a learned potential predicts that full-Heusler Co2VSi has a lowest antisite-pair formation energy from a machine-learning interatomic potential of 0.48 eV and a relative energy of the lowest alternative ordering in a small cell (MLIP) of 165 meV/atom.